Computed values

According to r2SCAN+rVV10, an N atom (bonded to N, and to Si of the surface) of intact adsorbed N2 on pristine (0001) facet of β-phase Si3N4 (at a coverage of 0.67/nm²) (remark: the surface is metastable, as it has a lower form) has a bond length N-N of 1.09 Å, a bond length N-Si (to the surface) of 2.00 Å and a height above the adsorbate-free surface's top heavy atom of 1.2 Å.